{"compound": "AlMe3 adsorbed on amorphous Al2O3 with 7.2 F per nm²", "system": "associative (non-dissociative) adsorption at 0.90 nm⁻²", "method": "rev-vdW-DF2//r2SCAN+rVV10", "remark": "not checked against measurements; partly dissociated, with a bond stretched by over 18%; one small patch, and a learned potential made the glass; counts from the monomer, though the vapour can be largely dimers; the surface is metastable, as it has a lower form; at best metastable, as a reacted form is lower in r2SCAN+rVV10; a bond of the surface opens", "adsorption energy (negative if bound) [eV]": -1.33}
{"compound": "single Rh adatom on Rh(111) with a 3:1 Rh:Au mixed surface layer", "method": "RPBE", "remark": "the same calculation in r2SCAN+rVV10 missed its lab check on metal adatoms; functionals disagree on its spin; the added element's arrangement is assumed", "adsorption energy from the free atom (negative if bound) [eV]": -3.652}
{"compound": "scandium digermanide (ScGe2)", "space_group": "Cmcm", "method": "PBEsol + Boltzmann transport", "remark": "the same calculation in r2SCAN missed its lab check", "phonon-limited resistivity at 673 K (along a) [μΩ cm]": 40.6, "phonon-limited resistivity at 673 K (along b) [μΩ cm]": 54.8, "phonon-limited resistivity at 673 K (along c) [μΩ cm]": 27.7, "phonon-limited resistivity at 673 K (averaged over directions) [μΩ cm]": 38.0}
{"compound": "H2O* → OH* + H* on O-precovered, Si-terminated tetragonal MoSi2(112) (12.1 O/nm²)", "system": "periodic surface cell of 1.24 square nanometres", "method": "rev-vdW-DF2", "remark": "this method missed its lab check on clean surfaces' barriers; the layer has a lower arrangement that the search missed; the surface itself rearranges; may include a further rebuilding of the surface; any barrier to entering the layer is left out", "energy of the transition state relative to the gas-phase reactant [eV]": -0.56}
{"compound": "monoclinic hafnium dioxide", "system": "H interstitial defect, charge state 0, total spin 1/2, approximate point group C1", "method": "DD-PBE0 on HSE06 geometries", "remark": "this charge is never the stable one", "net spin on all the H atoms [electrons]": 0.60, "net spin on all the Hf atoms [electrons]": 0.06, "net spin on all the O atoms [electrons]": 0.34}
{"compound": "gaseous CH3Br", "system": "name: bromomethane", "method": "PBE0-D3(BJ)//ωB97X-D3(BJ)", "vertical ionization energy [eV]": 10.38, "adiabatic ionization energy [eV]": 10.27}
{"compound": "gas-phase reaction WCl5 + Si(NH2)3 → WCl4 + SiCl(NH2)3", "system": "second reactant: a molecular model of a K centre, which is a threefold Si with an unpaired electron; surface modeled: silicon nitride", "method": "CCSD(T)//ωB97X-D3(BJ)", "remark": "not checked against measurements; the pair has a much lower bound form, so the molecule may stay on the site instead; strong spin-orbit coupling is left out", "reaction enthalpy at 298 K [kJ/mol]": -242.7}
{"compound": "gaseous MoF4Cl", "system": "name: chlorotetrafluoromolybdenum", "method": "binary-encounter-Bethe (BEB) theory on Hartree-Fock orbitals with an ωB97M-V threshold", "remark": "not checked against measurements; Hartree-Fock's electronic state may differ from DFT's", "peak total electron-impact ionization cross section [Å²]": 9.59, "electron energy at the peak of the ionization cross section [eV]": 108}
{"compound": "oxygen interstitial defect in amorphous In-Ga-Zn oxide of metal composition In:Ga:Zn = 1:1:2", "system": "O_a–O_b peroxo species when q = 0, r(O_a–Zn) = 1.96 Å, r(O_a–In) = 2.16 Å, r(O_b–Zn) = 2.00, 2.25 Å", "method": "HSE06 (relaxed in HSE06)", "remark": "a learned potential made the glass; not checked against measurements, and a related check on crystals missed; one site in one model", "effective correlation energy U [eV]": -0.93}
{"compound": "AlN with 8.33% cation-site Lu doping in the layered-hexagonal (h-BN-type) phase, layers held planar", "system": "in-plane cell vectors of the wurtzite phase's (0001) plane scaled by 0% biaxial strain, one special quasi-random Al44Lu4N48 cell", "method": "r2SCAN+rVV10", "remark": "not checked against measurements", "lattice constant a [Å]": 3.156, "lattice constant c [Å]": 4.475}
{"compound": "glassy InGaZnO4", "system": "Zn atom (with a share of the trapped electrons; neighbours O at 2.02, 2.04 and 2.13 Å; nearest metal In at 2.61 Å; 1.7 Å from the defect) at an O vacancy holding one H (charge -1; as H on metal; the missing O was bonded to 3 In and 1 Zn; nearest metals Zn at 1.7 Å, In at 2.0 Å, In at 2.3 Å, In at 2.3 Å and Zn at 3.0 Å)", "method": "LAK ΔSCF on r2SCAN geometries", "remark": "not checked against measurements; a learned potential made the glass; it may ionize in a larger cell; metals trap two of the electrons, and in HSE06 such forms are almost never as stable as charge +1; without the cell's charged background, about 0.2 eV higher per unit of positive charge", "core-level Zn 2p binding-energy shift (relative to its element's mean in the defect-free film) [eV]": -0.20}
{"compound": "clean (110) surface of tungsten", "system": "C atom (in C4H9S; bonded to 2 H and 2 C; one of 2 alike) of reacted BuSH (split into C4H9S (on W) and H (on W)), at a coverage of 0.88/nm²", "method": "r2SCAN+rVV10", "remark": "other products may be lower", "shortest bond length C-H [Å]": 1.10, "longest bond length C-H [Å]": 1.11, "bond length C-C [Å]": 1.52, "height above the adsorbate-free surface's top heavy atom [Å]": 3.6}
{"compound": "zinc blende GaN with Zn on 8.33% of the cation sites and O on 8.33% of the anion sites", "system": "stress-free, one quasi-random Ga44Zn4N44O4 cell", "method": "r2SCAN+rVV10", "remark": "not checked against measurements", "energy relative to the wurtzite phase [meV per formula unit]": 8.0}
{"compound": "the reaction NbBr2* + H* → NbBr* + HBr* on Si-terminated NbSi2(10-12)", "method": "RPBE//rev-vdW-DF2", "remark": "the surface itself rearranges", "activation barrier from the separately adsorbed reactants [eV]": 1.26}
{"compound": "polar orthorhombic (Pca21) Hf0.5Zr0.5O2 with Sr on 9.38% of the cation sites and compensating vacancies on 4.69% of the O sites", "system": "σ = 0, Zr15Hf14Sr3O61 SQS (one configuration), monodomain, direction 1 = longest axis, direction 3 = +P defined from the fluorite structure", "method": "LDA", "remark": "not checked against measurements", "piezoelectric constant d33 [pm/V]": -4.6, "piezoelectric constant d31 [pm/V]": 6.0, "piezoelectric constant d32 [pm/V]": -3.7, "piezoelectric constant d15 [pm/V]": 8.4, "piezoelectric constant d24 [pm/V]": 11.7, "piezoelectric constant d33,f of a clamped film (along c) [pm/V]": -3.65}
{"compound": "an extra Rh atom in amorphous Ti47N33O20", "system": "relaxed from the largest voids, mean over sites", "method": "r2SCAN", "remark": "this method missed its lab check; a learned potential made the glass; the glass settled further at some sites; some hops end in hardly any well; single hops understate the barrier to diffusion", "barrier of the easiest single hop [eV]": 1.21, "solution energy at the easiest hop's saddle (against bulk Rh) [eV]": 2.21}